DFT results

tetragonal Ti4ON in I4_1md, No. 109 by r2SCAN+rVV10 => magnetic moment 0.00 μB per atom
triclinic YSc2Ge6SbTe12 in P-1, No. 2, (1-23) facet by r2SCAN meta-GGA (remark: perhaps lowered by a distortion) => surface energy 0.27 J/m²